compound & space group & theory & volume [Å³ per atom] \\
\hline
monoclinic GaAlAg₂Mg₂Ba₂ & Pm & GGA-PBEsol & 27.9 \\